First-principles data

Calculations on germanium diselenide (space group Ibam) with r2SCAN+rVV10 yield a linear pressure coefficient of E_g of -242 meV/GPa, a calculated bandgap volume deformation potential α_V of 2.94 eV, a calculated volume deformation potential of the minimum direct band gap of 1.74 eV and an incompressibility K of 12.1 GPa. With r2SCAN+U, we obtain for magnesium zinc manganese oxide (Mg₂ZnMnO₄) (space group I4̄2m) a linear pressure coefficient of E_g of 8.9 meV/GPa, a calculated bandgap volume deformation potential α_V of -1.16 eV, a calculated volume deformation potential of the minimum direct band gap of -1.16 eV, a log-log slope of magnetic moment versus volume of 0.03 and an incompressibility K of 130 GPa. Calculations on Ge1 Mn1 O5 Y1 (space group P1̄) with r2SCAN+U yield a linear pressure coefficient of E_g of -0.9 meV/GPa, a calculated bandgap volume deformation potential α_V of 0.12 eV, a calculated volume deformation potential of the minimum direct band gap of -0.21 eV, a log-log slope of magnetic moment versus volume of 0.25 and an incompressibility K of 141 GPa. Calculations on C2 Fe1 Mg1 O6 (space group P1̄) with r2SCAN+U yield a linear pressure coefficient of E_g of -13.9 meV/GPa, a calculated bandgap volume deformation potential α_V of 1.61 eV, a calculated volume deformation potential of the minimum direct band gap of 1.60 eV, a log-log slope of magnetic moment versus volume of 0.02 and an incompressibility K of 116 GPa. Calculations on K₃Na₈Fe(NO₃)₂(SO₄)₆·6H₂O (space group R3̄) with r2SCAN+U+rVV10 yield a linear pressure coefficient of E_g of 39.9 meV/GPa, a calculated bandgap volume deformation potential α_V of -1.37 eV, a calculated volume deformation potential of the minimum direct band gap of -1.37 eV, a log-log slope of magnetic moment versus volume of 0.00 and an incompressibility K of 34.4 GPa. With r2SCAN+rVV10, we obtain for silver bismuth telluride (Ag₃BiTe₃) (space group R3̄) a linear pressure coefficient of E_g of 7.5 meV/GPa, a calculated bandgap volume deformation potential α_V of -0.29 eV, a calculated volume deformation potential of the minimum direct band gap of 0.93 eV and an incompressibility K of 38.5 GPa. Calculations on CaTi(BO3)2 (space group R-3) with r2SCAN yield a linear pressure coefficient of E_g of 21.9 meV/GPa, a calculated bandgap volume deformation potential α_V of -2.71 eV, a calculated volume deformation potential of the minimum direct band gap of -2.71 eV and an incompressibility K of 123 GPa. With r2SCAN+rVV10, we obtain for SeO2 (space group P212121) a linear pressure coefficient of E_g of 16.1 meV/GPa, a calculated bandgap volume deformation potential α_V of -0.37 eV, a calculated volume deformation potential of the minimum direct band gap of -0.36 eV and an incompressibility K of 23.2 GPa.